Calculated properties

r2SCAN gives a Ga atom (bonded to 5 O; to 4 O without the defect; 3.87 Å from the defect) at interstitial H (charge -1; as H on metal; nearest metals In at 1.8 Å, In at 2.2 Å, Ga at 2.3 Å, In at 2.6 Å and Ga at 3.5 Å) in amorphous In-Ga oxide (In:Ga = 2:1) (remark: such values missed their lab check; a learned potential made the glass; usually not the lowest form at this charge) a nuclear quadrupole coupling constant C_Q of ⁷¹Ga of 27.2 MHz and an asymmetry parameter of the nuclear quadrupole interaction of 0.69. RPBE//rev-vdW-DF2 predicts that Cl-precovered (10.3 atoms/nm²), Si-terminated C54-TiSi2(111) with adsorbed SiHCl2 (1.36 nm² cell) (remark: the same calculation in rev-vdW-DF2 missed its lab check on clean surfaces; the surface itself rearranges; the layer rearranges into a higher form than its reference, and a lower one may exist; an adsorbed state may be short-lived; the layer has a lower arrangement that the search missed; may include a further rebuilding of the surface) has a reaction energy to form it from the gases HCl, SiH4 and H2 of -0.36 eV and an adsorption energy penalty vs. the clean surface (positive = weaker binding) of 1.02 eV.